Calculated properties

r2SCAN shifted to the HSE06 gap predicts that Pb4EuSb3O13 [Cm, monoclinic] has a 589 nm index of refraction with vibration direction nearly normal to (001) of 2.11, a refractive index along the b axis at 589 nm of 2.11 and a n(589 nm) at 3° from the a axis of 2.13.